DFT results

ordered Mg₀.₇₅Hg₀.₂₅Te₀.₂₅Se₀.₇₅ (R3m) was studied in r2SCAN (remark: doubtful), where its orientationally averaged effective hole mass (harmonic average) equals 0.381 m0. the Co-Ir compound Co₅Ir₇ (Cmmm) was studied in AM05, where its DOS near E_F (about ±0.4 eV) equals 1.332 states/eV per atom, its spin polarization P close to the Fermi level equals -8.82 % and its highest spin magnetic moment among all atomic sites equals 1.405 μ_B. The (10-10) surface of La3AuGa3Ge2 (P-62m) (12.6 Å film) was studied in PBEsol, where its E_surf equals 0.92 J/m^2. Within HSE06, the (010) surface of Sn6SSe5 (C2/m) (12.6 Å film) is found to have a conduction band minimum below the vacuum level of 3.69 eV.